{"compound": "Si2N2O", "system": "recoiling O atom, sinoite structure, axes c < b < a, bonded to 2 Si, 200-atom cell at 0 K, kicked about 3° off [100], 18° from pointing at a bonded neighbour, on a line that passes 0.5 Å from the Si atom 1.6 Å ahead, one trajectory after a recoil of 35.7 eV", "method": "r2SCAN molecular dynamics", "displacement of the primary knock-on atom from its lattice site at 312.06 fs [Å]": 2.73, "displacement of the primary knock-on atom from its lattice site at 469.38 fs [Å]": 2.89}
{"compound": "MoS2", "system": "Mo primary knock-on atom (PKA), 2H polytype, bonded to 6 S, 150-atom cell at 0 K, at r2SCAN+rVV10's lattice, kicked about 3° off [0001], 48° from pointing at a bonded neighbour, on a line that passes 0.2 Å from the S atom 4.7 Å ahead, one trajectory after a recoil of 15.7 eV", "method": "r2SCAN molecular dynamics", "displacement of the primary knock-on atom from its lattice site at 7.09 fs [Å]": 0.39, "displacement of the primary knock-on atom from its lattice site at 9.24 fs [Å]": 0.50, "displacement of the primary knock-on atom from its lattice site at 13.87 fs [Å]": 0.72, "displacement of the primary knock-on atom from its lattice site at 22.34 fs [Å]": 1.04, "displacement of the primary knock-on atom from its lattice site at 32.88 fs [Å]": 1.33, "displacement of the primary knock-on atom from its lattice site at 44.96 fs [Å]": 1.61}
{"compound": "SiC", "space_group": "P63mc", "system": "C primary knock-on atom (PKA), 4H polytype, on one of the polytype's inequivalent sites, bonded to 4 Si, 192-atom cell at 0 K, kicked along [-1 0.52 0.48 0.73], 45° from pointing at a bonded neighbour, on a line that passes 0.9 Å from the Si atom 4.3 Å ahead, one trajectory after a recoil of 27.1 eV", "method": "r2SCAN molecular dynamics", "displacement of the primary knock-on atom from its lattice site at 2.16 fs [Å]": 0.44, "displacement of the primary knock-on atom from its lattice site at 3.24 fs [Å]": 0.66, "displacement of the primary knock-on atom from its lattice site at 4.94 fs [Å]": 0.96, "displacement of the primary knock-on atom from its lattice site at 7.43 fs [Å]": 1.37, "displacement of the primary knock-on atom from its lattice site at 10.85 fs [Å]": 1.88, "displacement of the primary knock-on atom from its lattice site at 16.37 fs [Å]": 2.54}
{"compound": "GaN", "space_group": "P63mc", "system": "Ga primary knock-on atom (PKA), wurtzite structure, bonded to 4 N, 192-atom cell at 0 K, kicked about 3° off the line of one of its bonds, towards that neighbour, 3° from pointing at a bonded neighbour, 108° from the c axis, on a line that passes 0.1 Å from the N atom 1.9 Å ahead, one trajectory after a recoil of 27.1 eV", "method": "r2SCAN molecular dynamics", "displacement of the primary knock-on atom from its lattice site at 58.8 fs [Å]": 2.14, "displacement of the primary knock-on atom from its lattice site at 86.1 fs [Å]": 2.34, "displacement of the primary knock-on atom from its lattice site at 129.55 fs [Å]": 2.49, "displacement of the primary knock-on atom from its lattice site at 192.88 fs [Å]": 2.70, "displacement of the primary knock-on atom from its lattice site at 290.49 fs [Å]": 2.85, "displacement of the primary knock-on atom from its lattice site at 434 fs [Å]": 3.24}
{"compound": "AlF3", "system": "recoiling F atom, α-AlF3 structure, bonded to 2 Al, 176-atom cell at 0 K, kicked about 3° off [11-20], 39° from pointing at a bonded neighbour, on a line that passes 0.2 Å from the F atom 4.8 Å ahead, one trajectory after a recoil of 22.6 eV", "method": "r2SCAN molecular dynamics", "displacement of the primary knock-on atom from its lattice site at 2.97 fs [Å]": 0.44, "displacement of the primary knock-on atom from its lattice site at 4.46 fs [Å]": 0.65, "displacement of the primary knock-on atom from its lattice site at 6 fs [Å]": 0.85, "displacement of the primary knock-on atom from its lattice site at 9.4 fs [Å]": 1.21, "displacement of the primary knock-on atom from its lattice site at 13.51 fs [Å]": 1.53, "displacement of the primary knock-on atom from its lattice site at 19.87 fs [Å]": 1.89}
{"compound": "GaP", "space_group": "F-43m", "system": "P primary knock-on atom (PKA), bonded to 4 Ga, 144-atom cell at 0 K, kicked along [1 0.08 0.09], 55° from pointing at a bonded neighbour, on a line that passes 1.4 Å from the Ga atom 4.3 Å ahead, one trajectory after a recoil of 15.7 eV", "method": "r2SCAN molecular dynamics", "displacement of the primary knock-on atom from its lattice site at 435.12 fs [Å]": 4.12, "displacement of the primary knock-on atom from its lattice site at 654.26 fs [Å]": 4.37}
{"compound": "GaSb", "space_group": "F-43m", "system": "recoiling Ga atom, bonded to 4 Sb, 144-atom cell at 0 K, kicked along [-1 0.15 0.55], 46° from pointing at a bonded neighbour, on a line that passes 1.2 Å from the Sb atom 4.9 Å ahead, one trajectory after a recoil of 24.8 eV", "method": "r2SCAN molecular dynamics", "displacement of the primary knock-on atom from its lattice site at 59.18 fs [Å]": 3.69, "displacement of the primary knock-on atom from its lattice site at 86.93 fs [Å]": 3.69, "displacement of the primary knock-on atom from its lattice site at 131.98 fs [Å]": 3.80, "displacement of the primary knock-on atom from its lattice site at 193.94 fs [Å]": 3.53, "displacement of the primary knock-on atom from its lattice site at 291.44 fs [Å]": 2.88, "displacement of the primary knock-on atom from its lattice site at 433.94 fs [Å]": 1.81}
{"compound": "BN", "space_group": "F-43m", "system": "N primary knock-on atom (PKA), bonded to 4 B, 184-atom cell at 0 K, kicked along [-0.2 -1 -0.57], 29° from pointing at a bonded neighbour, on a line that passes 0.8 Å from the B atom 1.4 Å ahead, one trajectory after a recoil of 35.7 eV", "method": "r2SCAN molecular dynamics", "displacement of the primary knock-on atom from its lattice site at 26.31 fs [Å]": 2.40, "displacement of the primary knock-on atom from its lattice site at 39.61 fs [Å]": 2.49, "displacement of the primary knock-on atom from its lattice site at 59.68 fs [Å]": 2.03, "displacement of the primary knock-on atom from its lattice site at 88.36 fs [Å]": 2.14, "displacement of the primary knock-on atom from its lattice site at 130.5 fs [Å]": 2.17}